Calculated properties

With r2SCAN+rVV10, we obtain for Al5Sb3Te3 (space group Pmm2) a formation enthalpy of -0.36 eV atom⁻¹.